gas-phase dissociative ionization e⁻ + CH2OMe → OCH3 + CH2⁺ + 2 e⁻, parent molecule: methoxymethyl radical by PBE0-D3(BJ)//ωB97X-D3(BJ) (remark: not checked against measurements) → Eth (thermochemical, 0 K) 14.55 eV
the Σ11 (113)[1-10] symmetric tilt grain boundary in CsCl-type RhAl by DFT (PBEsol) (remark: not checked against measurements) → excess energy of the grain boundary per unit area 1.437 J/m2
polar orthorhombic Hf₀.₅Zr₀.₅O₂ (space group 29) with a cation-site Te fraction of 3.12%, zero stress, one Zr₁₆Hf₁₅TeO₆₄ SQS supercell, best unconstrained minimum-energy path found for switching 32 f.u. by HSE06 on r2SCAN+rVV10 geometries (remark: not checked against measurements) → barrier height for polarization switching 68.5 meV per formula unit
low-cristobalite SiO₂(101) with single (non-geminal) silanols at an areal density of 4.9 nm⁻², ordered monolayer of the silanetriol C12H25F3O3Si (O-H* + R-Si(OH)3 → O-Si(OH)2R* + H2O, R = 12,12,12-trifluorododecyl) by rev-vdW-DF2 (remark: not checked against measurements; the silanes aren't cross-linked; a small difference, which magnifies errors) → reaction energy per additional molecule as coverage goes from 2.45 to 4.90 nm⁻² (negative if favourable) -1.5 eV
bromellite (beryllia), interstitial Ni atom by hybrid DFT (HSE06) (remark: a lower state may be missing; less sure for a partly filled d or f shell; a charge may not be stable; the carriers may be the host's own; the host's gap may be too narrow; this method missed its lab check) → (+2/+3) charge transition level above the VBM 0.09 eV, (+2/+3) charge transition level below the CBM 9.47 eV
MgAu₂Ga (P6₃/mmc, hexagonal), (112̄0)-oriented single crystal, current direction [11̄00], completely diffuse boundary scattering at the surfaces by r2SCAN + a Boltzmann size-effect model (remark: not checked against measurements; its bulk resistivity comes from a calculation that missed its lab check) → square-wire resistivity at 295 K and 5 nm linewidth 23.0 uOhm cm, square-wire resistivity at 295 K and 10 nm linewidth 14.9 uOhm cm, square-wire resistivity at 295 K and 20 nm linewidth 10.8 uOhm cm
the third intermediate in the aqueous cleavage of the Si-O bond of SiF3-OSi(OH)3 (a cluster model of SiO2) by water (helped by ethylenediamine), 3 further explicit waters, etchant at 1 mol/L, associative path; at this point: adduct by B3LYP-D4/C-PCM → Si–O distance to the leaving group 1.741 angstrom
amorphous Ga2O3, Ga atom (bonded to 4 O at 1.82 to 1.88 Å) (the highest in coupling of 3 such), defect-free, quenched sample 4 by HSE06 on r2SCAN geometries (remark: such values missed their lab check; a learned potential made the glass) → C_Q (e²qQ/h) of ⁷¹Ga 14.6 MHz
amorphous In-Zn oxide (In:Zn = 1:3), Zn atom (bonded to 4 O at 1.90 to 2.11 Å), defect-free, quenched sample 3 by LAK on r2SCAN geometries (remark: such values missed their lab check; a learned potential made the glass) → C_Q(⁶⁷Zn) 21.8 MHz
amorphous multicomponent oxide with In, Ga and Zn cations in a mole ratio of 5:1:3, O atom (bonded to 1 In and 2 Zn at 1.87 to 2.15 Å), quenched structure 2, no defects by r2SCAN with semicore states (remark: such values missed their lab check; a learned potential made the glass) → ¹⁷O quadrupole coupling constant (C_Q) 2.62 MHz
AlN (aluminium nitride) (P6₃mc, hexagonal), ordered substitutional alloy with P occupying 1/8 of the N sites, hexagonal wurtzite, P3m1-symmetric Al₈N₇P cell with no net charge, shear deformation in the (101̄0)[1̄21̄0] system, otherwise stress-free by DFT (r2SCAN) → true shear stress at a shear strain of 21% 13.6 GPa
bare TiN(100) versus amorphous Si3N4 with 4.3 NH2 and 4.3 NH per nm², initial uptake of tricarbonyl(1,3-cyclohexadiene)ruthenium after the inhibitor butanal (100 Pa; a full layer wherever it stays), precursor at 10 Pa by transition-state theory on r2SCAN+rVV10 (no better than guessing on published processes) (remark: this method missed its lab check on sticking probabilities; first steps on ideal surfaces, not a film's selectivity; one patch of a glass that a learned potential made; the slab has a lower form; this approach missed its lab check on selectivity; uptake on TiN(100) may be too low) → log₁₀ of the uptake selectivity ratio, TiN(100) over Si₃N₄, at 150 °C -42.2, log₁₀ of the uptake selectivity ratio, TiN(100) over Si₃N₄, at 250 °C -34.5, log₁₀ of the uptake selectivity ratio, TiN(100) over Si₃N₄, at 350 °C -29.3